full-Heusler Ni2MnSn, (100) face, top layer half a plane of Ni, then MnSn | r²SCAN | local magnetic moment of the topmost Mn atoms 3.83 Bohr magnetons
Lu2Cu(SO4)2(TeO3)2 (P-1), (01-1) face, top layer O, then O, half a plane of S, O, O and Lu | r²SCAN | local magnetic moment of the topmost Cu atoms 0.67 Bohr magnetons
BaFeSi4O10 (P21212), (001) surface, ending in Ba over 2 O | r²SCAN+U | local magnetic moment of the topmost Fe atoms 3.43 Bohr magnetons
Cs2TcF6 (P-3m1), (01-11) face, top layer 2 F, then F | r²SCAN | local magnetic moment of the topmost Tc atoms 1.70 Bohr magnetons
Ce3Rh4Si4 (Immm), (107) face, top layer Rh, then Rh and Si | r²SCAN | local magnetic moment of the topmost Ce atoms 0.92 Bohr magnetons
CuWO3F2 (P21/m), (10-1) face, top layer 2 F, then W | r²SCAN | local magnetic moment of the topmost Cu atoms 0.71 Bohr magnetons
BaMnSb2 (I4/mmm), (001) face, top layer half a plane of Sb, then Ba | r²SCAN+rVV10 | local magnetic moment of the topmost Mn atoms 4.14 Bohr magnetons
Fe7Co (R-3m), (10-11) face, top layer half a plane of Fe, then Fe, Fe, Fe and Co | r²SCAN | local magnetic moment of the topmost Fe atoms 3.08 Bohr magnetons | local magnetic moment of the topmost Co atoms 1.96 Bohr magnetons
BiCo2BP2O10 (P21/m), (010) face, top layer half a plane of O, then half a plane of O, P, Co, O, O, BiBO2, O, O, Co, P and 2 O | r²SCAN+U | local magnetic moment of the topmost Co atoms 2.52 Bohr magnetons
Zr2Fe3Si (P63/mmc), (10-10) face, top layer Zr2Fe, then 2 Fe | r²SCAN | local magnetic moment of the topmost Fe atoms 2.90 Bohr magnetons | local magnetic moment of the topmost Zr atoms 0.55 Bohr magnetons
CsFe3(SeO3)2F6 (P-3m1), (10-12) face, top layer F, then O | r²SCAN+U | local magnetic moment of the topmost Fe atoms 3.92 Bohr magnetons
MnSiO3 (C2/c), (110) face, top layer O, then Mn | r²SCAN+U | local magnetic moment of the topmost Mn atoms 4.02 Bohr magnetons
double perovskite Sr2GdRuO6, (10-1) face, top layer O, then O and O | r²SCAN | local magnetic moment of the topmost Ru atoms 1.37 Bohr magnetons | local magnetic moment of the topmost Gd atoms 6.73 Bohr magnetons
Ca5AgO6 (C2/m), (10-1) face, top layer O, then Ca5AgO4 | r²SCAN | local magnetic moment of the topmost Ag atoms 0.36 Bohr magnetons
Rh2MnSb (I4/mmm), (101) surface, ending in half a plane of Mn over Rh | r²SCAN | local magnetic moment of the topmost Mn atoms 4.20 Bohr magnetons
ScCrC2 (P63/mmc), (10-10) face, top layer Cr (out of CrC2), then 2 C (out of CrC2) and 2 Sc | r²SCAN | local magnetic moment of the topmost Cr atoms 2.47 Bohr magnetons